DFT results

SnZr2O5 in C2/c, #15 was studied in DFT-HSE06, where its computed band gap equals 3.35 eV.
K6ZnAs2Te in R-3m was studied in DFT-HSE06, where its computed band gap equals 1.62 eV.
Cu2W3SiC in Fd-3m, #227 was studied in DFT-r2SCAN, where its computed band gap equals 0.00 eV.
Within DFT-r2SCAN, Re3VSc2 in R-3m, #166 (no spin) is found to have a computed band gap of 0.00 eV.